Simulation summary

At the DFT-PBEsol level, the (11-20) surface of Ga4NP3 [P3m1] (3.7 Å film) shows a computed direct band gap of 2.325 eV.
At the DFT-HSE06 level, SrCaCr2O8 [No. 119] shows a lattice parameter a of 7.422 Å and a lattice parameter c of 6.386 Å.
According to rev-vdW-DF2, an In dopant on a W site in WMoSe3Te [No. 164] (with 25% indium) has a computed energy of the lowest unoccupied state relative to the highest occupied state of 0.000 eV.
According to DFT-PBEsol, Y3GaCu4O8 [No. 12] has an atomic volume of 14.0 Å3/atom.
According to HISS, PtAu(10-10) surface [No. 194] (7.3 Å thick film) has a computed E_gap of 0.00 eV. In the lab, bulk Au0.5Pt0.5 (alloy) shows a band gap of 0 eV (metallic, no gap).
At the r2SCAN+SOC level, a Hf dopant on a Ti site (15-fold site) in Ti5Sn3 [No. 193] (1 out of 20) shows a DOS near EF (about ±0.4 eV) of 0.820 states/eV per atom.
At the r2SCAN+D3(BJ) level, the (001) surface of CsAgS3 [C2/c] (10.3 Å film) shows a surface formation energy of 0.26 J/m².
According to rVV10, an atomically thin sheet of Mo3S2Se3Te [No. 8] (2 ML) has a cleavage energy of 0.52 J/m².
At the SOGGA11 level, a neutral C antisite on the Ge site (site 3 of 6) in Ge6Si5C3 [No. 8] (28-atom supercell, elemental reference states) (remark: doubtful: it includes the strain energy of another functional's geometry) shows a ΔEf of 1.49 eV.
According to GLLB-SC, Be2CdSe3 [No. 43] has a hole effective mass (harmonic mean over directions) of 0.440 m₀.
At the DFT-r2SCAN level, a (100)-cut slab of LaIr2Al2 (approximately 8 Å thick, indexed in the unit cell of the ordered structure) shows a work function φ of 3.99 eV.
According to DFT-PBEsol, the (10-11) surface of Co [P6/mmm] (9.8 Å film) has a total magnetic moment per atom of 1.70 μB/atom.